KCu2VSe4 [Ama2, orthorhombic] by r2SCAN meta-GGA => electrons per atom (filled shells, Se 4p) 4.7, band centre from the valence band top (filled shells, Se 4p) -3.02 eV
MgHgTe2 [P-4m2, tetragonal] by r²SCAN+rVV10 => electrons per atom (filled shells, Hg 5d) 10, band centre from the valence band top (filled shells, Hg 5d) -6.54 eV, electrons per atom (filled shells, Te 5s) 1.9, band centre from the valence band top (filled shells, Te 5s) -10.75 eV, electrons per atom (filled shells, Te 5p) 5.1, band centre from the valence band top (filled shells, Te 5p) -1.90 eV
SrSnTe3 [Pnma, orthorhombic] by r²SCAN+rVV10 => electrons per atom (filled shells, Sn 5s) 1.6, band centre from the Fermi level (filled shells, Sn 5s) -7.06 eV, electrons per atom (filled shells, Sn 5p) 2.2, electrons per atom (filled shells, Te 5s) 1.8, band centre from the Fermi level (filled shells, Te 5s) -10.84 eV, electrons per atom (filled shells, Te 5p) 4.6
La5MgIn4 [P4/mmm] by r2SCAN meta-GGA => electrons per atom (filled shells, La 5d) 2.3, band centre from the Fermi level (filled shells, La 5d) -1.51 eV, electrons per atom (filled shells, La 4f) 0.1, band centre from the Fermi level (filled shells, La 4f) -0.85 eV, electrons per atom (filled shells, In 5s) 1.2, band centre from the Fermi level (filled shells, In 5s) -5.32 eV
Tl3Sc3NpSe8 [R-3m, rhombohedral] by r²SCAN+rVV10 => electrons per atom (filled shells, Tl 6s) 1.9, band centre from the valence band top (filled shells, Tl 6s) -4.89 eV, electrons per atom (filled shells, Tl 6p) 0.9, electrons per atom (filled shells, Sc 3d) 1.6, electrons per atom (filled shells, Np 6d) 2.3, electrons per atom (filled shells, Np 5f) 3.9
Ba3Ag2Ge3 [Cmcm, orthorhombic] by r2SCAN meta-GGA => electrons per atom (filled shells, Ba 5p) 6.0, band centre from the Fermi level (filled shells, Ba 5p) -13.69 eV, electrons per atom (filled shells, Ag 4d) 9.8, band centre from the Fermi level (filled shells, Ag 4d) -4.84 eV, electrons per atom (filled shells, Ge 4s) 1.6, band centre from the Fermi level (filled shells, Ge 4s) -7.91 eV
ScNiPtSn [F-43m] by r2SCAN meta-GGA => electrons per atom (filled shells, Sn 5s) 1.4, band centre from the Fermi level (filled shells, Sn 5s) -8.71 eV, electrons per atom (filled shells, Sn 5p) 3.1, band centre from the Fermi level (filled shells, Sn 5p) -4.11 eV
SnTe2Se6 [C2/m] by r²SCAN+rVV10 => electrons per atom (filled shells, Sn 5s) 1.3, band centre from the valence band top (filled shells, Sn 5s) -7.92 eV, electrons per atom (filled shells, Sn 5p) 2.1, electrons per atom (filled shells, Te 5s) 2.0, band centre from the valence band top (filled shells, Te 5s) -11.48 eV, electrons per atom (filled shells, Te 5p) 3.2
KTlZrTe3 [P21/m, monoclinic] by r²SCAN+rVV10 => electrons per atom (filled shells, K 3p) 6.0, band centre from the valence band top (filled shells, K 3p) -14.36 eV, electrons per atom (filled shells, Tl 6s) 1.9, band centre from the valence band top (filled shells, Tl 6s) -5.04 eV, electrons per atom (filled shells, Tl 6p) 1.2, electrons per atom (filled shells, Zr 4d) 2.7
PtCu4Ag [P-1, triclinic] by r2SCAN meta-GGA => electrons per atom (filled shells, Pt 5d) 9.3, band centre from the Fermi level (filled shells, Pt 5d) -3.13 eV, electrons per atom (filled shells, Cu 3d) 9.8, band centre from the Fermi level (filled shells, Cu 3d) -2.63 eV, electrons per atom (filled shells, Ag 4d) 9.8, band centre from the Fermi level (filled shells, Ag 4d) -5.17 eV
VBO4 [P-1, triclinic] by r2SCAN meta-GGA => electrons per atom (filled shells, V 3d) 2.9, band centre from the valence band top (filled shells, V 3d) -3.50 eV, electrons per atom (filled shells, B 2p) 0.9, band centre from the valence band top (filled shells, B 2p) -5.26 eV, electrons per atom (filled shells, O 2p) 4.8, band centre from the valence band top (filled shells, O 2p) -2.71 eV
BaCa2Mg9 [R-3m, rhombohedral] by r2SCAN meta-GGA => electrons per atom (filled shells, Ba 5p) 6.0, band centre from the Fermi level (filled shells, Ba 5p) -13.95 eV